{"compound": "MgCp2 adsorbed on Ge(100)-(2×1), with one OH and one H on each dimer, and every OH on the same side of the row", "system": "coverage 0.78 per nm², intact", "method": "r2SCAN+rVV10", "remark": "partly dissociated, with a bond stretched by over 18%", "min. d(Mg–O), adsorbate Mg to surface O [Å]": 2.05, "maximum adsorption-induced Mg–C bond length change [Å]": 1.254, "largest Δd(C-C) on adsorption [Å]": -0.016}
{"compound": "amorphous In-Ga-Zn oxide (In:Ga:Zn = 2:3:1)", "system": "O atom (neighbours Ga at 1.82 Å (which has 4 O), Ga at 1.88 Å (4 O), In at 2.23 Å (6 O); 1.76 Å from the defect) at an O vacancy (charge +2; the missing O was bonded to 1 In and 2 Ga; nearest metals Ga at 1.9 Å, Ga at 2.3 Å, In at 2.5 Å, In at 3.0 Å and Ga at 3.2 Å)", "method": "r2SCAN ΔSCF", "remark": "not checked against measurements; a learned potential made the glass; without the cell's charged background, about 0.2 eV higher per unit of positive charge", "O 1s core-level binding energy shift relative to the O average in the defect-free film [eV]": 0.89}
{"compound": "S on the Al site at the coincidence interface between RuAl(110) and O-terminated α-quartz SiO2(0001)", "system": "1 solute per 1.26 nm², 10:6 surface unit cell match, twist angle 0°, SiO2 strain 1.1% and -1%", "method": "DFT (PBEsol)", "remark": "not checked against measurements; an idealized interface, with no sites tried inside the SiO2; the partner has distorted; the interface was relaxed in a higher electronic state; the solute relaxes over 1 Å off that site", "E_seg,min (from a substitutional site in bulk RuAl, negative if bound) [eV]": -1.06}
{"compound": "HfO2/SiO2 on Si0.5Ge0.5(001) strained to Si", "system": "O atom (bonded to 2 Si at 1.62 to 1.69 Å with an angle of 141°; 3.4 Å from the defect's centre; 1.0 Å into the amorphous SiO2 from the Si0.5Ge0.5/SiO2 interface at the channel's upper face) at a Si dangling bond (backed by two Si and one Ge) (charge -1; 0.2 Å into the Si0.5Ge0.5 from the Si0.5Ge0.5/SiO2 interface at the channel's upper face) in a stack", "method": "r2SCAN ΔSCF on HSE06 geometries", "remark": "atoms' shifts narrowly missed their lab check; one small model of the interface; the alloy is an ordered stand-in", "ΔEB(O 1s) relative to the same atom in the defect-free system [eV]": -0.49}